Within r2SCAN, tetragonal HfAuZn2 (space group P4/mmm) is found to have a magnitude of the Au quadrupole coupling constant of 99.4 MHz and a highest nuclear quadrupole resonance frequency of gold of 49.7 MHz. Within r2SCAN, Sr6PdAu (space group R-3) is found to have a magnitude of the Pd quadrupole coupling constant of 23.5 MHz, a highest nuclear quadrupole resonance frequency of palladium of 7.06 MHz, a Vzz(Au) of 3.36 ×10²¹ V/m², a ηQ(Au) of 0.00, a magnitude of the Au quadrupole coupling constant of 44.4 MHz and a highest nuclear quadrupole resonance frequency of gold of 22.2 MHz. Within r2SCAN, Ca2Pt3AuSi4 (space group P-4m2) is found to have a magnitude of the Au quadrupole coupling constant of 58.1 MHz and a highest nuclear quadrupole resonance frequency of gold of 29.1 MHz. rhombohedral SrLa2P (space group R-3m) was studied in r²SCAN+rVV10, where its magnitude of the La quadrupole coupling constant equals 1.62 MHz, its highest nuclear quadrupole resonance frequency of lanthanum equals 0.346 MHz, its Vzz(P) equals 0.44 ×10²¹ V/m² and its ηQ(P) equals 0.00. Within r²SCAN+rVV10, monoclinic Cs2HgZn2Se4 (space group C2/m) is found to have a magnitude of the Hg quadrupole coupling constant of 430 MHz and a highest nuclear quadrupole resonance frequency of mercury of 215 MHz. Within r2SCAN, monoclinic PtAgAu (space group C2/m) is found to have a magnitude of the Au quadrupole coupling constant of 33.4 MHz and a highest nuclear quadrupole resonance frequency of gold of 17.2 MHz. monoclinic K2Hg2Br5 (space group C2/m) was studied in r²SCAN+rVV10, where its magnitude of the Hg quadrupole coupling constant equals 217 MHz and its highest nuclear quadrupole resonance frequency of mercury equals 114 MHz. Within r2SCAN, tetragonal Sc3RuAu2 (space group P4/mmm) is found to have a magnitude of the Au quadrupole coupling constant of 105 MHz and a highest nuclear quadrupole resonance frequency of gold of 52.6 MHz. monoclinic LiYb2OsO6 (space group P21/c) was studied in r2SCAN, where its magnitude of the Os quadrupole coupling constant equals 96.2 MHz and its highest nuclear quadrupole resonance frequency of osmium equals 52.0 MHz. Within r2SCAN, Ti2IrCu (space group P4/mmm) is found to have a magnitude of the Ir quadrupole coupling constant of 117 MHz and a highest nuclear quadrupole resonance frequency of iridium of 58.5 MHz. Within r2SCAN, tetragonal NbV5Ir2 (space group P-4m2) is found to have a magnitude of the Ir quadrupole coupling constant of 13.9 MHz and a highest nuclear quadrupole resonance frequency of iridium of 7.99 MHz. Within r2SCAN, PaCoAu (space group Cmcm) is found to have a magnitude of the Au quadrupole coupling constant of 270 MHz and a highest nuclear quadrupole resonance frequency of gold of 135 MHz.